CoVO3 in C2/m / r2SCAN+U / crystal density 4.01 g/cc / decomposition energy ΔE_d (compound minus competing phases) 51 meV per atom
Li5Nd3C2 in P4/mmm / r2SCAN+rVV10 / heat of formation -0.09 eV per atom